In2AlBi3 (Cm, #8), on the lattice of In2AlSb3 | DFT-HSE06 | density of states within about 0.2 eV of the Fermi level 0.328 states/eV per atom
CsAcSe2 (P63/mmc, #194), +0.8% biaxial strain in the (11-20) plane | DFT-r2SCAN | strain normal to the (11-20) plane -0.538 %